α-cristobalite SiO2(101) with 4.9 single silanols per nm², band of the bend of CH bonded to two C (mixed with the rock of CH3 bonded to O; the 2nd highest in wavenumber of 7 such; 2 modes per cell) at the reacting site after the step O-H* + SiPh(OMe)3 → O-SiPh(OMe)2* + MeOH, 1.6 nm² cell | r²SCAN+rVV10 (remark: the product may have lower forms) | contribution of the assigned motion to the band 66 %